Calculated properties

crystal  symmetry  functional  result
Au2 B1 P1 Pd6  R-3  r2SCAN  states at the Fermi level per eV per atom of its element (Pd 4d) 0.24; states at the Fermi level per eV per atom of its element (Au 5d) 0.084; states at the Fermi level per eV per atom of its element (B 2p) 0.21; states at the Fermi level per eV per atom of its element (P 3p) 0.41
Pd5 S1 Y1  P4/mmm  r2SCAN  states at the Fermi level per eV per atom of its element (Y 4d) 0.37; states at the Fermi level per eV per atom of its element (Pd 4d) 0.40; states at the Fermi level per eV per atom of its element (S 3p) 0.75
Ni2 Pu1 Rb2 S4  C2/m  r2SCAN  states at the Fermi level per eV per atom of its element (Ni 3d) 0.59; states at the Fermi level per eV per atom of its element (Pu 6d) 0.11; states at the Fermi level per eV per atom of its element (Pu 5f) 1.78; states at the Fermi level per eV per atom of its element (S 3p) 0.077
La2Rh4Ga3Sn  P-4m2  r2SCAN  states at the Fermi level per eV per atom of its element (Sn 5p) 0.67
Ga1 Pd9 Zr2  P4/mmm  r2SCAN  states at the Fermi level per eV per atom of its element (Zr 4d) 0.31; states at the Fermi level per eV per atom of its element (Pd 4d) 0.079; states at the Fermi level per eV per atom of its element (Ga 4s) 0.047; states at the Fermi level per eV per atom of its element (Ga 4p) 0.19
Cr1 Na3 Sc3 Se8  R-3m  r2SCAN  states at the Fermi level per eV per atom of its element (Sc 3d) 0.053; states at the Fermi level per eV per atom of its element (Cr 3d) 0.42; states at the Fermi level per eV per atom of its element (Se 4p) 0.37
MnNi4Pt  Cmmm  r2SCAN  states at the Fermi level per eV per atom of its element (Mn 3d) 0.23; states at the Fermi level per eV per atom of its element (Ni 3d) 0.76; states at the Fermi level per eV per atom of its element (Pt 5d) 0.30
In2 Mg1 Sr2  C2/m  r2SCAN  states at the Fermi level per eV per atom of its element (Sr 4d) 0.70; states at the Fermi level per eV per atom of its element (In 5s) 0.031; states at the Fermi level per eV per atom of its element (In 5p) 1.17
Ag1 Nb2 Te4  Pm  r2SCAN+rVV10  states at the Fermi level per eV per atom of its element (Ag 4d) 0.085; states at the Fermi level per eV per atom of its element (Nb 4d) 0.87; states at the Fermi level per eV per atom of its element (Te 5s) 0.010; states at the Fermi level per eV per atom of its element (Te 5p) 0.27
Ag1 S1 Se1 Sn1  P4mm  r2SCAN+rVV10  states at the Fermi level per eV per atom of its element (Ag 4d) 0.18; states at the Fermi level per eV per atom of its element (Sn 5s) 0.16; states at the Fermi level per eV per atom of its element (Sn 5p) 0.18; states at the Fermi level per eV per atom of its element (Se 4p) 0.22; states at the Fermi level per eV per atom of its element (S 3p) 0.41
FePd2  P-3m1  r2SCAN  states at the Fermi level per eV per atom of its element (Fe 3d) 0.87; states at the Fermi level per eV per atom of its element (Pd 4d) 0.35
NiIrCuSn  F-43m  r2SCAN  states at the Fermi level per eV per atom of its element (Ni 3d) 0.86; states at the Fermi level per eV per atom of its element (Ir 5d) 0.67; states at the Fermi level per eV per atom of its element (Cu 3d) 0.13; states at the Fermi level per eV per atom of its element (Sn 5s) 0.036; states at the Fermi level per eV per atom of its element (Sn 5p) 0.29
Al2 Ba1 Ni2  P4/nmm  r2SCAN  states at the Fermi level per eV per atom of its element (Ba 5d) 0.47; states at the Fermi level per eV per atom of its element (Ni 3d) 0.57; states at the Fermi level per eV per atom of its element (Al 3p) 0.43
Al2 Ni4 Y1 Zn1  R-3m  r2SCAN  states at the Fermi level per eV per atom of its element (Y 4d) 0.82; states at the Fermi level per eV per atom of its element (Ni 3d) 0.43; states at the Fermi level per eV per atom of its element (Zn 3d) 0.014; states at the Fermi level per eV per atom of its element (Al 3p) 0.41
Ru5 Sn1 Zr4  P4/mmm  r2SCAN  states at the Fermi level per eV per atom of its element (Zr 4d) 0.16; states at the Fermi level per eV per atom of its element (Ru 4d) 0.18; states at the Fermi level per eV per atom of its element (Sn 5s) 0.005; states at the Fermi level per eV per atom of its element (Sn 5p) 0.075
P4 Pd4 Ti2 Zr1  Pm  r2SCAN  states at the Fermi level per eV per atom of its element (Zr 4d) 0.18; states at the Fermi level per eV per atom of its element (Ti 3d) 0.42; states at the Fermi level per eV per atom of its element (Pd 4d) 0.080; states at the Fermi level per eV per atom of its element (P 3p) 0.073
Am1 Mn1 O1 Te2  C2/m  r2SCAN  states at the Fermi level per eV per atom of its element (Mn 3d) 0.27; states at the Fermi level per eV per atom of its element (Am 6d) 0.10; states at the Fermi level per eV per atom of its element (Am 5f) 1.83; states at the Fermi level per eV per atom of its element (O 2p) 0.24; states at the Fermi level per eV per atom of its element (Te 5s) 0.018; states at the Fermi level per eV per atom of its element (Te 5p) 0.47
Y4NiCu3  Pm  r2SCAN  states at the Fermi level per eV per atom of its element (Y 4d) 0.81; states at the Fermi level per eV per atom of its element (Ni 3d) 0.28; states at the Fermi level per eV per atom of its element (Cu 3d) 0.059
S6 Ti1 V2  C2/m  r2SCAN+rVV10  states at the Fermi level per eV per atom of its element (Ti 3d) 0.19; states at the Fermi level per eV per atom of its element (V 3d) 0.55; states at the Fermi level per eV per atom of its element (S 3p) 0.14
Ga1 In1 Zn1  C2/m  r2SCAN  states at the Fermi level per eV per atom of its element (Zn 3d) 0.011; states at the Fermi level per eV per atom of its element (In 5s) 0.13; states at the Fermi level per eV per atom of its element (In 5p) 0.29; states at the Fermi level per eV per atom of its element (Ga 4s) 0.11; states at the Fermi level per eV per atom of its element (Ga 4p) 0.28
Ni19 Si12  C2  r2SCAN  states at the Fermi level per eV per atom of its element (Ni 3d) 0.55; states at the Fermi level per eV per atom of its element (Si 3p) 0.32
Fe1 Ge1 Sr1  P4/nmm  r2SCAN  states at the Fermi level per eV per atom of its element (Sr 4d) 0.039; states at the Fermi level per eV per atom of its element (Fe 3d) 0.044; states at the Fermi level per eV per atom of its element (Ge 4s) 0.001; states at the Fermi level per eV per atom of its element (Ge 4p) 0.045
Ag1 F4 Ni1  Cmmm  r2SCAN+U  states at the Fermi level per eV per atom of its element (Ag 4d) 0.55; states at the Fermi level per eV per atom of its element (Ni 3d) 0.092; states at the Fermi level per eV per atom of its element (F 2p) 0.11
Ba1 Mg1 P1 Ru1  P4/nmm  r2SCAN+rVV10  states at the Fermi level per eV per atom of its element (Ba 5d) 0.56; states at the Fermi level per eV per atom of its element (Ru 4d) 0.35; states at the Fermi level per eV per atom of its element (P 3p) 0.12
Pd1 Te4 Zr2  C2/m  r2SCAN+rVV10  states at the Fermi level per eV per atom of its element (Pd 4d) 0.36; states at the Fermi level per eV per atom of its element (Zr 4d) 0.31; states at the Fermi level per eV per atom of its element (Te 5s) 0.013; states at the Fermi level per eV per atom of its element (Te 5p) 0.20
Au1 Ni1 Zn6  P4/mmm  r2SCAN  states at the Fermi level per eV per atom of its element (Ni 3d) 0.38; states at the Fermi level per eV per atom of its element (Au 5d) 0.045; states at the Fermi level per eV per atom of its element (Zn 3d) 0.005
Ag2 Cu1  P4/nmm  r2SCAN  states at the Fermi level per eV per atom of its element (Cu 3d) 0.086; states at the Fermi level per eV per atom of its element (Ag 4d) 0.040
Fe8 Ga1 Zr3  R3m  r2SCAN  states at the Fermi level per eV per atom of its element (Zr 4d) 0.48; states at the Fermi level per eV per atom of its element (Fe 3d) 0.45; states at the Fermi level per eV per atom of its element (Ga 4s) 0.045; states at the Fermi level per eV per atom of its element (Ga 4p) 0.40
Ga1 N3 Y4  P6_3/mmc  r2SCAN  states at the Fermi level per eV per atom of its element (Y 4d) 0.31; states at the Fermi level per eV per atom of its element (Ga 4s) 0.032; states at the Fermi level per eV per atom of its element (Ga 4p) 0.38; states at the Fermi level per eV per atom of its element (N 2p) 0.024
Bi2 In1 Pd3  Cmcm  r2SCAN  states at the Fermi level per eV per atom of its element (Pd 4d) 0.31; states at the Fermi level per eV per atom of its element (In 5s) 0.11; states at the Fermi level per eV per atom of its element (In 5p) 0.42; states at the Fermi level per eV per atom of its element (Bi 6s) 0.064; states at the Fermi level per eV per atom of its element (Bi 6p) 0.50
B4 La1 Ti1  P6/mmm  r2SCAN  states at the Fermi level per eV per atom of its element (La 5d) 0.71; states at the Fermi level per eV per atom of its element (La 4f) 0.13; states at the Fermi level per eV per atom of its element (Ti 3d) 0.49; states at the Fermi level per eV per atom of its element (B 2p) 0.099
Pt3ZnB  R-3m  r2SCAN  states at the Fermi level per eV per atom of its element (Pt 5d) 0.14; states at the Fermi level per eV per atom of its element (Zn 3d) 0.002; states at the Fermi level per eV per atom of its element (B 2p) 0.16